DFT results

- Ni2PI (Cm): PBE average Ni-site bond length (3 nearest neighbors) 2.266 angstrom